Calculated properties

a mean-field microkinetic model on rev-vdW-DF2 (worse than guessing on published processes) gives thermally activated ALD of HfSi on the (210) plane of HfSi terminated by silicon (cell edges a > c > b), dosing HfBr₄ and then Si₃H₈ (doses: 10 Pa for 2 s then 100 Pa for 10 s, with 5 s purges) (remark: this model missed its lab check; some by-products' volatility is assumed; no growth of HfSi; that may be false, as this functional puts deposition too far uphill) a net Hf growth per cycle (100 °C) of 0.00 atoms/nm², a net Si growth per cycle (100 °C) of 0.00 atoms/nm², a net Hf growth per cycle (200 °C) of 0.00 atoms/nm², a net Si growth per cycle (200 °C) of 0.00 atoms/nm², a net Hf growth per cycle (300 °C) of 0.00 atoms/nm² and a net Si growth per cycle (300 °C) of 0.00 atoms/nm².
a mean-field microkinetic model on optB88-vdW//rev-vdW-DF2 (worse than guessing on published processes) gives thermal ALD of HfN on Hf/N-terminated HfN(100) from Hf(N(CH3)2)4, then H2, then NH3 (doses: 10 Pa for 2 s then 100 Pa for 10 s then 100 Pa for 10 s, with 5 s purges) (remark: this model missed its lab check; the model lacks some of a nitride's states, so a lack of growth may be false; growth from the precursor alone may be false; the model has no sink for the precursor's carbon, so any that stays limits growth; unlimited, CVD-like growth from an endless supply of gas, off the film's composition, with solid C favoured) a net Hf growth per cycle (400 °C) of 4.9 atoms/nm² and a net N growth per cycle (400 °C) of 6.5 atoms/nm².